Computed values

ordered Sc₀.₆In₀.₄N (space group I4/mmm, #139) was studied in DFT-PBEsol (remark: without LO-TO splitting), where its top zone-centre optical mode equals 611 1/cm.
Mn2FeSn (space group Ama2) was studied in SevenNet-l3i5 (machine-learned potential) (remark: without LO-TO splitting), where its top zone-centre optical mode equals 261 1/cm.
Within MACE-MPA-0 (machine-learned potential), tungsten titanium vanadium oxide (W₂TiVO₈) (space group Cmmm, #65) (remark: doubtful: it relaxed to a cell whose proportions differ from the given one's by over 8%; without LO-TO splitting) is found to have a top zone-centre optical mode of 655 1/cm.
Within PET-OMat-S (machine-learned potential), GeNiPtSi (space group P2₁/m, #11) (remark: without LO-TO splitting) is found to have a top zone-centre optical mode of 347 1/cm.